First-principles data

Formula; System; Functional; Remark; Result
Si dangling bond (backed by two Si and one Ge) with P in place of the Si near the interface of HfO2/SiO2 on Si0.75Ge0.25(001) strained to Si; 0.5 Å below interface 1 on the Si₀.₇₅Ge₀.₂₅ side, top SiO₂/Si₀.₇₅Ge₀.₂₅(001) interface; HISS; "one site in one model; not checked against measurements"; passivation reaction energy (negative if exothermic) exchanging atoms with black P and Si (Fermi level at mid-gap of Si0.75Ge0.25) -1.26 eV
Si dangling bond (backed by two Si and one O) with P in place of the Si near the interface of SiO2 on Si(001); 1.3 Å deep in Si, measured from interface 1; HISS; "one site in one model; not checked against measurements"; passivation reaction energy (negative if exothermic) exchanging atoms with black P and Si (Fermi level at mid-gap of Si) -0.45 eV